First-principles data

HgGa2 (Fm-3m) by PBEsol → VRH Poisson's ratio 0.470, longitudinal wave velocity of the polycrystalline aggregate 2.540 km/s, polycrystalline transverse sound velocity 0.606 km/s, Debye temperature from elastic wave velocities 73.77 K
Na3As-type Li₃P, +1.5% (11-20) biaxial strain, out-of-plane dimension fixed by PBE → harmonic average of the effective mass of holes over crystal directions 0.600 m₀, strain energy E_s 2.055 meV/atom, average in-plane stress (tensile positive) 1.447 GPa